Calculated properties

amorphous SiO2 with 4.1 OH per nm², reaction [C2H3O2]* + Hf(OtBu)4 → OtBu* + [C2H3O2]Hf(OtBu)3 (Hf(OtBu)4 = tetrakis(tert-butoxo)hafnium) at a full inhibitor layer of acetic acid (bound by AcOH + OH* → C2H3O2* + H2O; 3.4 per nm²), less one molecule per cell,, 1.45 nm² cell by r²SCAN+rVV10 (remark: one patch of a glass that a learned potential made; the slab has a lower form) -> partial charge of the reacting Si atom at the transition state from Bader analysis 3.30 e, partial charge of the reacting Hf atom at the transition state from Bader analysis 2.70 e